(cyclopentadienyl)trimethoxohafnium adsorbed on a full inhibitor layer of acetic acid (bound by AcOH + OH* → C2H3O2* + H2O; 6.7 per nm²), less one molecule per cell, on a-HfO$_{2}$ (6.7 OH/nm²) (1.19 nm² cell) was studied in rev-vdW-DF2//r2SCAN+rVV10 (remark: not checked against measurements; includes a rearrangement of the surface; one patch of a glass that a learned potential made), where its adsorption energy for molecular (undissociated) adsorption, negative if favorable equals -0.64 eV.
Tricarbonyl(trimethylenemethane)ruthenium adsorbed on a full inhibitor layer of benzenethiol (bound by PhSH → C6H5S* + ½ H2; 1.9 per nm²) on bare Ru(0001) (1.57 nm² cell) was studied in rev-vdW-DF2//r2SCAN+rVV10 (remark: not checked against measurements), where its adsorption energy for molecular (undissociated) adsorption, negative if favorable equals -0.51 eV.
Within optB88-vdW//r2SCAN+rVV10, MoF6 adsorbed on a full inhibitor layer of trimethoxy(propyl)silane (bound by Si(nPr)(OMe)3 → SiC5H13O2* + CH2O* + ½ H2; 2.0 per nm²), less one molecule per cell, on clean (110) facet of Mo (1.54 nm² cell) (remark: not checked against measurements; the reference layer relaxed to a lower form) is found to have an adsorption energy for molecular (undissociated) adsorption, negative if favorable of -4.54 eV.
(1-ethyl-1,4-cyclohexadiene)(ethylbenzene)ruthenium adsorbed on a full inhibitor layer of butanethiol (bound by BuSH → C4H9S* + ½ H2; 6.1 per nm²), less one molecule per cell, on clean (111) facet of Cu (1.48 nm² cell) was studied in optB88-vdW//r2SCAN+rVV10 (remark: not checked against measurements), where its adsorption energy for molecular (undissociated) adsorption, negative if favorable equals -0.92 eV.
Hydridodimethylaluminium adsorbed on a full inhibitor layer of butanethiol (bound by BuSH → C4H9S* + ½ H2; 5.6 per nm²) on clean (100) surface of TiN (1.78 nm² cell) was studied in optB88-vdW//r2SCAN+rVV10 (remark: not checked against measurements; its electronic state is in doubt; the reference layer relaxed to a lower form), where its adsorption energy for molecular (undissociated) adsorption, negative if favorable equals -0.44 eV.
Tricarbonyl(2,3-dimethylbutadiene)ruthenium adsorbed on bare amorphous Al$_{2}$O$_{3}$ substrate (1.11 nm² cell) was studied in rev-vdW-DF2//r2SCAN+rVV10 (remark: this method missed its lab check on desorption; one patch of a glass that a learned potential made), where its adsorption energy for molecular (undissociated) adsorption, negative if favorable equals -1.05 eV.
MoCl5 adsorbed on a full inhibitor layer of benzoic acid (bound by PhCOOH → C7H5O2* + ½ H2; 2.0 per nm²) on bare W(110) (1.48 nm² cell) was studied in optB88-vdW//r2SCAN+rVV10 (remark: not checked against measurements; the inhibitors move aside, over an unknown barrier), where its adsorption energy for molecular (undissociated) adsorption, negative if favorable equals -1.63 eV.
Within rev-vdW-DF2//r2SCAN+rVV10, HfCl4 adsorbed on a full inhibitor layer of octylphosphonic acid (bound by OctPO3H2 + OH* → PC8H18O3* + H2O; 4.1 per nm²), less one molecule per cell, on a-SiO$_{2}$ (4.1 OH/nm²) (1.45 nm² cell) (remark: not checked against measurements; it binds more strongly between the inhibitors; one patch of a glass that a learned potential made; the reference layer relaxed to a lower form; the slab has a lower form) is found to have an adsorption energy for molecular (undissociated) adsorption, negative if favorable of -0.56 eV.